Computed values

CaSr$_3$Zn$_2$ [P4mm, #99], lattice parameters set to BaSr$_3$Zn$_2$ values | r2SCAN | mean nearest-neighbour distance: 3.377 Å | average distance from the Ca site to its 9 nearest neighbors: 3.646 Å
AuAlS$_2$ [R-3m, #166], (0001)-plane biaxial strain: +2%, cell clamped out of plane | r2SCAN | mean nearest-neighbour distance: 2.339 Å | minimum first-shell distance around Al: 2.435 Å | longest Al–neighbour distance in the first coordination sphere: 2.435 Å
TaSi$_2$ [Fddd, #70], +2.25% shear, axes [100] and [001] | r2SCAN | mean nearest-neighbour distance: 2.528 Å | minimum first-shell distance around Ta: 2.591 Å | longest Ta–neighbour distance in the first coordination sphere: 3.288 Å
ZnSnAs$_2$ [P-4m2, #115], lattice parameters set to ZnSnP$_2$ values | r2SCAN | mean nearest-neighbour distance: 2.406 Å | average distance from the As site to its 4 nearest neighbors: 2.451 Å
Ta$_2$Mo$_3$Ni [R-3m, #166] | r2SCAN | mean nearest-neighbour distance: 2.686 Å | lattice parameter along the a axis: 5.060 Å | lattice constant c: 12.83 Å | average distance d$_{avg}$ from Mo to the 6 nearest atoms: 2.550 Å
LuSb2O4Cl [P4/mmm], +2.4% biaxial strain parallel to (100), zero out-of-plane strain | r2SCAN | mean nearest-neighbour distance: 2.336 Å | minimum first-shell distance around Sb: 2.154 Å | longest Sb–neighbour distance in the first coordination sphere: 2.180 Å
montroydite (HgO), +2.25% shear, axes [100] and [001] | HSE06+D3 (remark: doubtful: two programs disagree under rVV10) | mean nearest-neighbour distance: 2.028 Å | minimum first-shell distance around Hg: 2.025 Å | longest Hg–neighbour distance in the first coordination sphere: 2.035 Å
HfO$_2$ [Pmn2$_1$, #31], +3.38% shear, axes [100] and [010] | r2SCAN | mean nearest-neighbour distance: 2.067 Å | minimum first-shell distance around O: 2.056 Å | longest O–neighbour distance in the first coordination sphere: 2.335 Å
In4GaP5 [R3m], on the lattice of In4GaAs5 | r2SCAN | mean nearest-neighbour distance: 2.580 Å | average distance from the P site to its 4 nearest neighbors: 2.610 Å
As$_3$BN$_4$ [P-43m, #215], lattice parameters set to In$_3$BN$_4$ values | r2SCAN | mean nearest-neighbour distance: 1.800 Å | average distance from the As site to its 4 nearest neighbors: 2.201 Å
Ga2PAs [Pmn21], on the lattice of In2PAs | r2SCAN | mean nearest-neighbour distance: 2.563 Å | average distance from the Ga site to its 4 nearest neighbors: 2.601 Å
Ag$_2$HgSiSe$_4$ [I-42m, #121], +4.5% shear, axes [110] and [001] | r2SCAN | mean nearest-neighbour distance: 2.426 Å | minimum first-shell distance around Se: 2.286 Å | longest Se–neighbour distance in the first coordination sphere: 2.733 Å
Mg$_2$CdHg$_4$S$_7$ [R3m, #160], (0001)-plane biaxial strain: +1.5%, cell clamped out of plane | HSE06 | mean nearest-neighbour distance: 2.537 Å | minimum first-shell distance around Cd: 2.567 Å | longest Cd–neighbour distance in the first coordination sphere: 2.574 Å
Ti3AlC [Pm-3m], +2.4% biaxial strain in the (001) plane, other dimensions held | r2SCAN | mean nearest-neighbour distance: 2.283 Å | minimum first-shell distance around C: 2.084 Å | longest C–neighbour distance in the first coordination sphere: 2.134 Å
NiCu$_2$ [I4/mmm, #139], ε = -2.4% along [110], all other strain components zero | r2SCAN | mean nearest-neighbour distance: 2.455 Å | minimum first-shell distance around Cu: 2.455 Å | longest Cu–neighbour distance in the first coordination sphere: 2.529 Å
Lu$_6$As$_2$PSb$_3$ [C2/m, #12], lattice parameters set to La$_6$As$_2$PSb$_3$ values | PBEsol | mean nearest-neighbour distance: 3.067 Å | average distance from the Lu site to its 6 nearest neighbors: 3.130 Å
SO3 [P21/c], +3% biaxial strain in the (010) plane, other dimensions held | r2SCAN+D3(BJ) | mean nearest-neighbour distance: 1.463 Å | minimum first-shell distance around O: 1.408 Å | longest O–neighbour distance in the first coordination sphere: 1.631 Å
MgZn$_2$SSe$_2$ [I-4m2, #119], (100)-plane biaxial strain: +3%, cell clamped out of plane | r2SCAN | mean nearest-neighbour distance: 2.470 Å | minimum first-shell distance around Se: 2.489 Å | longest Se–neighbour distance in the first coordination sphere: 2.603 Å
ZrCuIn$_2$ [P4/mmm, #123], lattice parameters set to ZrAgIn$_2$ values | r2SCAN | mean nearest-neighbour distance: 3.064 Å | average distance from the Cu site to its 12 nearest neighbors: 3.087 Å
LuAuSi [P6$_3$mc, #186], lattice parameters set to LaAuSi values | PBEsol | mean nearest-neighbour distance: 2.747 Å | average distance from the Lu site to its 12 nearest neighbors: 3.254 Å
BaGe2 [P-3m1], on the lattice of BaSi2 | r2SCAN | mean nearest-neighbour distance: 2.756 Å | average distance from the Ge site to its 3 nearest neighbors: 2.518 Å
Mg$_5$Y$_3$ [I4/mmm, #139], lattice parameters set to Mg$_5$Sc$_3$ values | r2SCAN | mean nearest-neighbour distance: 3.056 Å | mean first-shell distance at the Y site: 3.276 Å
Pd [Fm-3m], +3.6% uniaxial strain along [110], other dimensions held | r2SCAN | mean nearest-neighbour distance: 2.764 Å | minimum first-shell distance around Pd: 2.764 Å | longest Pd–neighbour distance in the first coordination sphere: 2.863 Å
CdHgO$_2$ [P6$_3$/mmc, #194] | r2SCAN (remark: doubtful: two programs disagree under PBEsol) | mean nearest-neighbour distance: 2.059 Å
SrZrSO6 [P312], +3.6% shear strain between [11-20] and [0001] | r2SCAN | mean nearest-neighbour distance: 1.817 Å | minimum first-shell distance around Zr: 2.085 Å | longest Zr–neighbour distance in the first coordination sphere: 2.091 Å
BaZrO$_3$ [R-3c, #167] | HSE06 (remark: doubtful: two programs disagree under PBEsol) | mean nearest-neighbour distance: 2.258 Å
CrHfWN$_3$ [P3m1, #156], lattice parameters set to CrTiWN$_3$ values | r2SCAN | mean nearest-neighbour distance: 2.076 Å | average distance from the Hf site to its 6 nearest neighbors: 2.237 Å
LaScGa$_2$ [P4/mmm, #123], ε = +1% along [001], all other strain components zero | r2SCAN | mean nearest-neighbour distance: 3.006 Å | minimum first-shell distance around La: 3.287 Å | longest La–neighbour distance in the first coordination sphere: 3.597 Å
PtPd$_5$ [P-6m2, #187], lattice parameters set to PtAg$_5$ values | r2SCAN | mean nearest-neighbour distance: 2.850 Å | average distance from the Pd site to its 12 nearest neighbors: 2.876 Å
InGeSb [P2$_1$3, #198], lattice parameters set to AuGeSb values | r2SCAN | mean nearest-neighbour distance: 2.583 Å | average distance from the In site to its 6 nearest neighbors: 2.703 Å
ZrCuAg [I4mm, #107], lattice parameters set to ZrPdAg values | r2SCAN | mean nearest-neighbour distance: 2.803 Å | average distance from the Cu site to its 10 nearest neighbors: 2.874 Å
Sn$_4$SeTe$_3$ [R-3m, #166], lattice parameters set to Pb$_4$SeTe$_3$ values | r2SCAN | mean nearest-neighbour distance: 3.206 Å | average distance from the Sn site to its 6 nearest neighbors: 3.223 Å